Simulation summary

crystal; symmetry; functional; result
TaHf2Cr4Mo; Pmmm, No. 47; N12; cell volume per atom 14.9 Å^3/atom
Ba4Zr3O10; I4/mmm; GAM; calculated lowest direct band-gap energy E_dir 3.416 eV